{"compound": "diamond-cubic Ge", "space_group": "Fd3̄m, no. 227", "system": "In on a lattice site, charge -1", "method": "DFT-HSE06", "interatomic separation r(In-Ge) for the 4 Ge atoms closest to In [Å]": 2.55, "In–Ge bond-stretching stiffness for each of the 4 Ge atoms closest to In [eV/Å²]": 7.6}